Cu2CdSiS3Se (Cm)
functional: HSE06
CBM effective mass: 0.20 m₀

tetragonal Rb₂AgNbO₄ (I4̄2m)
functional: HSE06
CBM effective mass: 0.59 m₀

rhombohedral CaZn₃Se₃Te (R3m)
functional: AM05
CBM effective mass: 0.13 m₀

trigonal Al₂AsSb (P3m1)
functional: TASK
CBM effective mass: 0.17 m₀